First-principles data

Calculations on an O atom (neighbours Ga at 1.86 Å (which has 4 O), Zn at 1.95 Å (5 O), Ga at 2.03 Å (4 O), Ga at 2.09 Å (5 O); 3.92 Å from the defect) at an O vacancy holding two H (charge 0; as two H on metals; the missing O was bonded to 3 Ga; nearest metals Ga at 1.9 Å, Ga at 2.0 Å, Ga at 2.4 Å, Ga at 3.3 Å and Ga at 3.4 Å) in amorphous ternary oxide containing gallium and zinc in a mole ratio of 2 to 1 with LAK ΔSCF on r2SCAN geometries (remark: not checked against measurements; a learned potential made the glass) yield an O 1s core-level binding energy shift relative to the O average in the defect-free film of 0.13 eV. With r2SCAN ΔSCF on r2SCAN+rVV10 geometries, we obtain for an O atom (in C6H18N3O3Sn; bonded to O and C; accepting an H bond from O) of the adsorbed product of the step O-Sn(NMe2)3* + O3 → O-Sn(NMe2)2(NMeCH2-OOOH)* (earlier: Sn(NMe2)4 binds at O-H and loses NMe2 as HNMe2) on SiO2(101) (α-cristobalite, single SiOH: 4.9 nm⁻²) (surface coverage 0.61 nm⁻²) (remark: not checked against measurements; the product may have lower forms; less sure, as electrons probably drifted into a level that the hole pulls down) an O 1s BE shift (reference: O attached to O in O3 vapor) of -2.47 eV and a core-hole relaxation part of ΔEB(O 1s) w.r.t. O bound to a neighbouring O in gas-phase O3 of -1.94 eV. With HSE06 ΔSCF, we obtain for an O atom (bonded to 1 H at 0.98 Å and 2 Zn at 1.93 to 1.97 Å; bonded to the added H; 1.2 Å into the amorphous InGaZn4O7 from the interface) at Si on Zn's site with added H (charge +1; 2.6 Å into the amorphous InGaZn4O7 from the interface) in a stack of a-Al2O3/a-InGaZn4O7 stack (remark: atoms' shifts narrowly missed their lab check; one small model of the interface; includes a wider rearrangement of the stack) a change in the same atom's O 1s binding energy on introducing the defect of 1.76 eV. With LAK ΔSCF on r2SCAN geometries, we obtain for an O atom (neighbours Zn at 1.92 Å (which has 3 O), Zn at 2.07 Å (5 O), In at 2.15 Å (5 O), In at 2.18 Å (4 O); 2.98 Å from the defect) at interstitial H (charge -1; as H on metal; nearest metals In at 1.7 Å, Ga at 3.1 Å, Ga at 3.5 Å, Zn at 3.7 Å and Ga at 3.7 Å) in underdense amorphous InGaZnO4 of density 5.24 g/cm³ (remark: not checked against measurements; a learned potential made the glass; usually not the lowest form at this charge; without the cell's charged background, about 0.2 eV higher per unit of positive charge) an O 1s core-level binding energy shift relative to the O average in the defect-free film of 0.22 eV.